| compound | symmetry | case | functional | result |
|---|---|---|---|---|
| Ca₄AgAuO₆ | #63 | at 20 GPa | HSE06 | theoretical energy gap 2.47 eV |
| Zn4SSe2Te | C222 | - | HSE06 | theoretical energy gap 2.31 eV |
| V₃Nb₃Ge₂Si | #189 | no spin | LAK | DOS near E_F (about ±0.4 eV) 0.991 states/eV per atom |
| MgPb₃S₂SeTe | #107 | +1.6% uniaxial strain along [110] | PBEsol | mean atomic volume 27.3 Å³ per atom |
| LaInS2 | R-3m | - | r2SCAN | density 4.547 g/cc; mean nearest-neighbor separation 2.994 Å; lattice constant a 4.251 Å; lattice constant c 22.25 Å; average distance from the La site to its 6 nearest neighbors 2.901 Å |
| Nb₃SnO₈ | #3 | - | PBEsol | DOS near E_F (about ±0.4 eV) 0.388 states/eV per atom |
| Sn4Ta4TeSe3 | I4mm | - | r2SCAN+D3(BJ) | DOS near E_F (about ±0.4 eV) 0.399 states/eV per atom |
| NbFeIrNi | #47 | -3% biaxial strain in the (001) plane | PBEsol | average of the two in-plane principal stresses (tension taken as positive) -12.24 GPa |
| Sc₂Mo₂BC₂ | #1 | - | PBEsol | formation enthalpy -0.40 eV atom⁻¹ |
| RhPtCu₂Al₂ | #42 | - | PET-OMAD-S (machine-learned potential) | formation enthalpy -0.22 eV atom⁻¹ |
| KNiRhCl₆ | #162 | - | PET-OMat-S (machine-learned potential) | maximum zone-centre vibrational frequency of the computational cell 297.4 cm⁻¹; ΔE vs. P312 order 64.18 meV atom⁻¹ |
| Sr₃MoO₆ | #12 | -0.75% uniaxial strain along [010] | evGW0@r2SCAN | theoretical energy gap 4.22 eV |